We ran HSE06 with spin–orbit coupling on BiGeTe₃ in C2/m, No. 12 and found that its thermoelectric power of the undoped crystal along its lowest-resistivity direction at 300 K is -82 uV/K, its thermoelectric power of the undoped crystal along its lowest-resistivity direction at 600 K is -112 uV/K, its thermoelectric power of the undoped crystal along its lowest-resistivity direction at 900 K is -115 uV/K, its zero-doping Seebeck coefficient at 300 K in the second most conductive principal direction is 186 uV/K, its zero-doping Seebeck coefficient at 600 K in the second most conductive principal direction is 191 uV/K and its zero-doping Seebeck coefficient at 900 K in the second most conductive principal direction is 185 uV/K.

We ran r2SCAN with spin–orbit coupling on BaTe₃ in P4̄2₁m, No. 113 (remark: The undoped crystal's own electrons and holes change the coefficient by 10 μV/K or more up to 10¹⁹ per cm³ at 900 K, and the second set's often at heavier doping and lower temperature too. Those values hang on the gap, and on giving electrons and holes the same relaxation time. r2SCAN usually makes a gap too narrow. HSE06 gives these bands a gap of 1.38 eV) and found that its conductivity-to-relaxation-time ratio (undoped, a direction, 600 K) is 0.00071 ×10¹⁸ per Ω m s, its conductivity-to-relaxation-time ratio (undoped, a direction, 900 K) is 0.031 ×10¹⁸ per Ω m s, its relaxation-time-normalized electrical conductivity of the undoped crystal parallel to the c axis at 600 K is 0.00049 ×10¹⁸ per Ω m s and its relaxation-time-normalized electrical conductivity of the undoped crystal parallel to the c axis at 900 K is 0.026 ×10¹⁸ per Ω m s.